| formula | symmetry | method | result |
|---|---|---|---|
| Ti3PdO | Cmcm | DFT (r2SCAN) | bulk modulus 179 GPa |
| RhSbAs (100) | P2_1/c | r2SCAN+rVV10 | surface energy 1.30 J/m² |